Calculated properties

Q: What does HSE06 give for the (10-10) surface plane of NaLi2LaP2 [P-3m1, no. 164] (11.1 Å film)?
A: The theoretical energy band gap is 1.20 eV.